Q: What does SevenNet-0 (machine-learned potential) give for the (110) facet of RuTi in Pm-3m (6.4 Å thin film)?
A: The surface formation energy is 1.8 J/m².